* Rb3P in P63/mmc: MACE-MPA-0 (machine-learned potential) lowest optical phonon at the zone centre (negative if imaginary) 36.87 cm⁻¹
* InN in R3m: DFT-PBEsol lowest optical phonon at the zone centre (negative if imaginary) 52.42 cm⁻¹, mean lattice thermal conductivity at 300 K 78.50 W/(m K), lattice thermal conductivity across the c axis at 300 K 84.36 W/(m K), mean lattice thermal conductivity at 300 K with a single isotope of each element 79.45 W/(m K); vs experiment: InN (P63mc): thermal conductivity = 1.2 W/(cm K), or 120 W/(m K); InN (wurtzite, P63mc): thermal conductivity = 1 W/(cm K), or 100 W/(m K) (300 K)
* trigonal Al3AsGaSb3 in No. 156, uniaxial [0001] strain of +2.4%: DFT-r2SCAN lowest optical phonon at the zone centre (negative if imaginary) 45.61 cm⁻¹
* HfGaAl2 in I4/mmm: DFT-PBEsol lowest optical phonon at the zone centre (negative if imaginary) 82.44 cm⁻¹, resistivity from phonons at 300 K (in the basal plane) 9.689 μΩ cm, resistivity from phonons at 300 K (along c) 11.12 μΩ cm, electron-phonon coupling constant λ 0.223, electrons' mean free path at 300 K 15.59 nm